{"compound": "Fe2Rh5Si", "space_group": "Pbam", "method": "r2SCAN", "theoretical density [g/cm^3]": 10.22, "energy relative to the most stable decomposition products [meV atom⁻¹]": -8, "E_coh per atom [eV atom⁻¹]": 5.56, "DOS at EF [per eV per atom]": 0.39}
{"compound": "Li4GaF7", "space_group": "P-1, triclinic", "method": "HSE06", "calculated bandgap energy [eV]": 8.8}
{"compound": "SnTeS", "space_group": "P21/c, monoclinic", "method": "r2SCAN+rVV10", "net spin moment [μB/atom]": 0.0}
{"compound": "LiVSiO4", "space_group": "Cmcm", "method": "r2SCAN+U", "surface oxygen vacancy formation energy [eV]": 5.34}
{"compound": "ordered SrGe0.5Si0.5As2", "space_group": "I-4, tetragonal", "method": "r2SCAN+rVV10", "mean atomic volume [Å³/atom]": 26}
{"compound": "Zr7Pd3(21-30) surface", "space_group": "P63mc, hexagonal", "method": "r2SCAN", "surface formation energy [J/m²]": 1.7}
{"compound": "MgPd2Cu(116) surface", "space_group": "I4/mmm, tetragonal", "method": "r2SCAN", "surface formation energy [J/m²]": 1.5}
{"compound": "Rb3Ca2F7", "space_group": "I4/mmm", "method": "r2SCAN", "E_form [eV atom⁻¹]": -3.6}
{"compound": "Hf3Pb", "space_group": "I4/mmm, tetragonal", "method": "r2SCAN", "E_form [eV atom⁻¹]": -0.1}
{"compound": "L12 TiPt3", "space_group": "Pm-3m", "system": "(111) surface", "method": "RPBE", "DFT-RPBE adsorption energy Ead of molecularly adsorbed H2O [eV]": -0.54}
{"compound": "Ti2SiC MAX phase", "system": "interstitial Cl", "method": "r2SCAN", "ΔV on adding one Cl atom [Å^3]": 21.1, "M_tot(host cell + one Cl atom) − M_tot(host cell) [Bohr magnetons]": 0.00}
{"compound": "Y2AsS", "space_group": "Pnma, orthorhombic", "method": "r2SCAN", "mean atomic volume [Å³/atom]": 24}
{"compound": "Ag2CdGeTeS3", "space_group": "Cm, monoclinic", "method": "r2SCAN+rVV10", "theoretical density [g/cm^3]": 5.31, "energy relative to the most stable decomposition products [meV atom⁻¹]": 41, "E_coh per atom [eV atom⁻¹]": 3.27}
{"compound": "YFe", "space_group": "Cmcm, orthorhombic", "method": "r2SCAN", "theoretical density [g/cm^3]": 5.45, "energy relative to the most stable decomposition products [meV atom⁻¹]": 126, "E_coh per atom [eV atom⁻¹]": 4.28, "DOS at EF [per eV per atom]": 0.75}
{"compound": "ordered Ga0.5Al0.5As0.5P0.5", "space_group": "R3m, rhombohedral", "system": "Ti dopant on an Al site", "method": "r2SCAN, against HSE06's band edges", "donor energy level below the bottom of the conduction band [eV]": 1.08, "acceptor level position above Ev [eV]": 1.70, "depth ΔE of the deepest defect level from the closer of Ec and Ev [eV]": 1.01}
{"compound": "Sn3WO6", "space_group": "R-3, rhombohedral", "method": "HSE06", "relative mass loss Δm/m0 for the first O2 release step [%]": 5.0}
{"compound": "Hf2B3", "space_group": "Cmcm, orthorhombic", "system": "interstitial S", "method": "r2SCAN", "binding energy Eb of one inserted S atom [eV]": -3.00, "ΔV on adding one S atom [Å^3]": 19.3, "M_tot(host cell + one S atom) − M_tot(host cell) [Bohr magnetons]": 0.00}
{"compound": "Mg2MnSbO6", "space_group": "P1, triclinic", "method": "r2SCAN+U", "mean atomic volume [Å³/atom]": 11}
{"compound": "Sc2Zr3N4", "space_group": "C2/m, monoclinic", "system": "neutral N monovacancy", "method": "r2SCAN", "net magnetic moment of the vacancy supercell relative to the pristine supercell [Bohr magnetons]": 0.00}
{"compound": "RbPrTe4", "space_group": "P4/nbm, tetragonal", "method": "HSE06", "remark": "4f levels left out", "calculated bandgap energy [eV]": 0.8}
{"compound": "URu2Pt", "space_group": "P4/mmm, tetragonal", "method": "r2SCAN", "mean atomic volume [Å³/atom]": 16}
{"compound": "Gd4Al4O11", "space_group": "Pm", "method": "r2SCAN", "mean atomic volume [Å³/atom]": 11}
{"compound": "ScRhGe", "space_group": "Pnma, orthorhombic", "method": "r2SCAN", "theoretical density [g/cm^3]": 7.34, "energy relative to the most stable decomposition products [meV atom⁻¹]": -61, "E_coh per atom [eV atom⁻¹]": 5.50, "DOS at EF [per eV per atom]": 0.34}
{"compound": "MnPd7P2", "space_group": "I4/mmm, tetragonal", "method": "r2SCAN", "mean atomic volume [Å³/atom]": 15}